{"formula": "CsCl-type CdLu", "case": "(110) slab, d_slab = 12.8 Å", "xc": "r2SCAN+SOC", "D(E) averaged from about 0.2 eV below to about 0.2 eV above EF [states/eV per atom]": 0.747}
{"formula": "MgBeSn2As4", "sg": "I-4", "xc": "PBE0", "calculated energy gap [eV]": 1.86}
{"formula": "AuC2Hf4S", "sg": "P-6m2, #187", "xc": "OFR2", "D(E) averaged from about 0.4 eV below to about 0.4 eV above EF [states/eV per atom]": 0.430}
{"formula": "NbCoAl", "sg": "Pnma", "case": "(001) surface, 10.9 Å film", "xc": "r²SCAN", "electron work function [eV]": 4.04}
{"formula": "Nb2Ti", "sg": "Cmcm, #63", "case": "(001) slab, d_slab = 11.9 Å", "xc": "r²SCAN", "electron work function [eV]": 4.55}
{"formula": "MgLa2CoC", "sg": "P4/mmm", "case": "Si substituting for C, 1 in 6", "xc": "HSE06", "D(E) averaged from about 0.4 eV below to about 0.4 eV above EF [states/eV per atom]": 0.530}
{"formula": "CuPt2Ti", "sg": "I4/mmm, #139", "case": "(100) slab, d_slab = 3.9 Å", "xc": "TASK", "D(E) averaged from about 0.2 eV below to about 0.2 eV above EF [states/eV per atom]": 0.726}
{"formula": "ordered SrMg0.5Zn0.5", "sg": "P4/mmm, #123", "case": "(110) slab, d_slab = 13.7 Å", "xc": "r2SCAN+SOC", "electron work function [eV]": 2.72}